Computed values

Compound; Case; Theory; Remark; ¹¹⁵In hyperfine tensor average (Axx + Ayy + Azz)/3 [MHz]; Principal value of A(¹¹⁵In) with the smallest magnitude [MHz]; Intermediate-magnitude principal value of the ¹¹⁵In hyperfine tensor [MHz]; ¹¹⁵In A-tensor principal value (largest by absolute value) [MHz]
amorphous In-Ga-Zn oxide (In:Ga:Zn = 1:2:1); "In atom (neighbours O at 2.07, 2.11, 2.13, 2.17 and 2.23 Å; nearest metal Ga at 3.09 Å; 5.04 Å from the defect) at an O vacancy holding one H (charge 0; as H on metal; the missing O was bonded to 3 In and 1 Ga; nearest metals Ga at 2.2 Å, In at 2.4 Å, In at 2.5 Å, In at 2.6 Å and Zn at 3.1 Å)"; r2SCAN; "not checked against measurements; a learned potential made the glass; it may ionize in a larger cell; this method's Ga and In couplings were 30 to 70% too small in two measured radicals; the isotropic part lacks core polarization; this form is never the stable one in HSE06"; 101; 101; 101; 102